Within r2SCAN+rVV10, Mg_2 on O-terminated TiN(111), O filling every site of the next N layer (most stable flat-lying geometry) (remark: an idealized termination) is found to have a shortest intracluster Mg–Mg distance of 3.03 angstrom, a d_min(O_surf) of 1.99 angstrom, a Bader net charge on the supported cluster (positive = electron-deficient) of 2.85 e, a sum of the Hirshfeld spin moments of the cluster atoms of 0.8 Bohr magnetons and a cluster–support adhesion energy, E_adh (gas-phase cluster fixed in the adsorbed geometry as reference, positive for binding) of 5.08 eV.